Within PBEsol + defect scattering theory, an Al vacancy in Al$_2$Ti (Cmmm, orthorhombic) (Al on Wyckoff site 4j, axes chosen so that a < b) (remark: not checked against measurements) is found to have a Tr(Δρ$_0$)/(3c) (c → 0) of 25.8 μΩ cm per at.%.

Mg on Hf's site in monoclinic HfO2 (P21/c) (charge 0, C1 symmetry) was studied in RPBE at r²SCAN's lattice, where its average distance between the defect Mg atom and 4 neighboring O atoms equals 2.064 Å and its oxygen–oxygen bond distance in the defect centre equals 1.501 Å.

Within HSE06 on r²SCAN geometries, a Ga atom (bonded to 4 O at 1.83 to 1.87 Å) (the higher in coupling of 2 such) in a-GaZnO (Ga:Zn = 1:1) (quenched structure 1, no defects) (remark: such values missed their lab check; a learned potential made the glass) is found to have a nuclear quadrupole coupling constant C_Q of ⁷¹Ga of 6.0 MHz.

the reaction Mo(PhEt)2(g) + 16 HCOOH(g) → Mo(s) + 32 CO(g) + 26 H2(g) (PhEt: ethylbenzene) was studied in RPBE//rev-vdW-DF2 (remark: this method missed its lab check, putting depositions too far uphill), where its ΔE$_{elec}$ of reaction equals 34.01 eV, its Gibbs free energy change at 200 °C for gaseous reactants and products each at 1 bar equals -0.13 eV, its Gibbs free energy change at 300 °C for gaseous reactants and products each at 1 bar equals -5.83 eV and its Gibbs free energy change at 400 °C for gaseous reactants and products each at 1 bar equals -11.56 eV.

An O atom (neighbours Zn at 1.98 Å (which has 4 O), Zn at 2.03 Å (4 O), In at 2.11 Å (3 O), In at 2.34 Å (5 O); 3.35 Å from the defect) at an O vacancy holding one H (charge 0; as H on metal; the missing O was bonded to 1 In and 2 Zn; nearest metals In at 1.7 Å, Zn at 2.2 Å, Zn at 2.5 Å, Zn at 2.6 Å and Zn at 3.1 Å) in a-InZnO (In:Zn = 1:5) was studied in r2SCAN meta-GGA (remark: not checked against measurements; a learned potential made the glass; this form is never the stable one in HSE06), where its ¹⁷O a$_{iso}$ equals -20.6 MHz, its ¹⁷O HFC tensor principal value of least magnitude equals -10.2 MHz, its ¹⁷O hyperfine coupling A$_{yy}$ (intermediate-magnitude principal value) equals -10.6 MHz and its principal ¹⁷O HFCC (largest in magnitude) equals -41.0 MHz.

Within r2SCAN meta-GGA, interstitial O in amorphous In-Ga-Zn oxide (In:Ga:Zn = 1:2:1) (at a site where it rests at charge 0 as a peroxide ion, with O bonded to Ga at 1.91 Å, Zn at 1.94 Å, and O bonded to Ga at 1.87 Å) (remark: a learned potential made the glass; not checked against measurements, and a related check on crystals missed; a single hole may be bound too weakly; one site in one model) is found to have a charge-state transition level (0/1-) under the CBM of 1.08 eV, a charge-state transition level (1-/2-) under the CBM of 0.86 eV, an acceptor ionization energy (0/1-) of 0.54 eV and a charge-state transition level (1-/2-) referenced to the VBM of 0.77 eV.

Al substituting for Sc at the coincidence interface of Al3Sc(111) with N-terminated TiN(111) (one antisite atom per 0.87 nm², matched at 1:4 surface cells, rotated by 0°, TiN strained by -3.4% and -3.4%) was studied in r2SCAN meta-GGA (remark: this method missed its lab check; an idealized interface, with no sites tried inside the TiN; may not be fully relaxed; the conductor would break within itself first), where its per-antisite change in the ideal work of separation (Rice–Wang), TiN fracture surface, negative if embrittling equals -1.38 eV and its antisite-induced change in the work of separation per area, TiN fracture surface equals -0.25 J m⁻².

H interstitial in amorphous InGaZnO$_4$ (defect charge +1, hydroxyl bridging Ga and In via its O, with bonds of 1.87 and 2.33 Å respectively, H to next O 1.91 Å) was studied in r2SCAN meta-GGA (remark: a learned potential made the glass; this method's wavenumbers just missed their lab check), where its O-H stretching mode frequency (harmonic) equals 3445 1/cm, its R_O-H equals 0.981 Å and its net charge on H by Bader partitioning equals 0.62 e.